With HSE, we obtain for dichromium nitride (Cr₂N) (space group P6₃/mmc) a computed band gap of 0.00 eV. In the lab, Cr2N (P-31m) shows a band gap of 0 eV (metallic, no gap). With N12-SX, we obtain for K2AuAs (space group Cmcm) a computed band gap of 1.48 eV. With GGA-PBEsol, we obtain for HgZnSn₂Sb₄ (space group I-4) (external pressure of 4.5 GPa) a computed band gap of 0.00 eV. With HSE, we obtain for PbZn3S4 (space group P-43m) a computed band gap of 1.55 eV. With HSE, we obtain for FeZn (space group Pm-3m) a computed band gap of 0.00 eV. Calculations on sodium manganese dioxide (NaMnO₂) (space group P2/c) with PBEsol+DMFT yield a computed band gap of 2.19 eV. With BEEF-vdW, we obtain for SrCu₂GeP (space group I4mm) a computed band gap of 0.00 eV. Calculations on Mg2SeTe (space group P3m1) (+2.25% shear strain between [0001] and [1-100]) with HSE yield a computed band gap of 2.63 eV. With PBEsol+DMFT, we obtain for Sr₂MnZnO₂Se₂ (space group Cm) a computed band gap of 2.08 eV. Calculations on V₅Zn (space group Cmmm) (at the lattice parameters of V₅Au) with DFT-LDA yield a computed band gap of 0.00 eV. With DD-r2SCANH, we obtain for InGaAl₂Sb₄ (space group Cm) a computed band gap of 1.05 eV. With HSE, we obtain for TaOs₃ (space group Pm-3m) a computed band gap of 0.00 eV. Calculations on Pd2Cu2Zn (space group I4/mmm) (on the lattice of Pd2Au2Zn) with HSE yield a computed band gap of 0.00 eV. Calculations on Rb₂CsKAg₄S₄ (space group C2/m) with DFT-LDA yield a computed band gap of 0.33 eV. With r²SCAN, we obtain for CsNaSeF₆ (space group P312) (+2% equibiaxial strain in (0001)) a computed band gap of 4.79 eV. With HSE, we obtain for chalcopyrite CuBSe₂ a computed band gap of 2.41 eV.